First-principles data

We ran TASK on CuNiSrSi (P6_3mc, hexagonal) and found that its mean density of states in a window of roughly ±0.4 eV centred on EF is 0.376 states/eV per atom.

We ran DFT-HSE06 on Al2Pd (Fm-3m, cubic) and found that its theoretical band-gap energy is 0.00 eV.

When ScLiS2 (P3m1, trigonal) is calculated with DFT-PBEsol, the formation energy is -1.80 eV per atom.

When Sn2NiCdN4 (P222_1, orthorhombic) (2 + 2 superlattice) is calculated with PBEsol+DMFT, the largest long-lived d-shell local moment in the paramagnetic state is 1.897 μB and the maximum equal-time d-shell moment is 1.939 μB.

When In2Pd2ScLa (P-3m1, trigonal) is calculated with rMS-RPBEl (remark: doubtful: it includes the strain energy of another functional's geometry), the formation energy is -0.77 eV per atom.

As measured, RhNb3 (Pm-3n) has a band gap of 0 eV (A15, a metal, no gap). When A15 RhNb3 is calculated with r2SCAN+rVV10, the theoretical band-gap energy is 0.00 eV.

When Ni5Cu5Ti2 (Pmmm, orthorhombic) (1 + 1 superlattice) is calculated with MACE-MPA-0 (machine-learned potential), the average volume per atom is 12.1 Å³/atom.

When RuMnAs4 (P2/m, monoclinic) is calculated with PET-OMat-S (machine-learned potential), the formation energy is -0.27 eV per atom.

When ordered Si0.5Ge0.5O2 (P222_1, orthorhombic) (2 + 2 superlattice) is calculated with DFT-HSE06, the effective mass of electrons is 0.56 m_0.

We ran SevenNet-l3i5 (machine-learned potential) on CsBrCl2 (R-3m, rhombohedral) and found that its average volume per atom is 36.7 Å³/atom.

When V2TaZrGe2 (P4mm, tetragonal) is calculated with DFT-r2SCAN, the D_calc is 9.006 g/cm3, the average distance from each atom to its closest neighbor is 2.614 Å, the lattice parameter a is 3.644 Å, the unit-cell edge length c is 7.211 Å and the avg. distance from Zr to its 5 NNs is 2.714 Å.

We ran DFT-r2SCAN on AuKCl4 (C2/c, monoclinic) and found that its theoretical band-gap energy is 2.14 eV.